Calculated properties

- glassy In-Sn-Zn-Zr-O (cation ratio In:Sn:Zn:Zr = 32:28:20:20): r²SCAN+rVV10 (remark: a learned potential made the glass) κ_min (Cahill-Pohl, 300 K) 0.95 W m-1 K-1, high-temperature limit of the Cahill-Pohl minimum thermal conductivity 1.1 W m-1 K-1, longitudinal wave velocity 5.16 km s⁻¹, transverse acoustic velocity 2.68 km s⁻¹